Within GGA-PBEsol, the point defect Ta_Ca in PtCaGe in P2_13 (1/8 substitution) is found to have a density of states within about 0.4 eV of the Fermi level of 0.423 states/eV per atom.

the TiZr2Mg2 (110) surface in I4/mmm (film 8.5 angstroms in thickness) was studied in r²SCAN, where its mean distance to the nearest neighbour equals 2.939 Å, its distance between the film's outermost nuclei equals 6.721 Å and its shortest distance between two atoms equals 2.803 Å.

Within GGA-PBEsol, the point defect v_Al^× in Al2Zr2Si2C5 in R-3m (33-atom simulation cell) is found to have a density of states within about 0.4 eV of the Fermi level of 0.237 states/eV per atom.

The point defect Sc_Ta in Co4FeTa in F-43m (1/4 substitution) was studied in r²SCAN, where its density of states within about 0.4 eV of the Fermi level equals 0.954 states/eV per atom, its spin polarisation near the Fermi level equals -55.70 %, its net spin moment of the cell equals 35.55 μB and its largest spin moment on one atom equals 3.070 μB.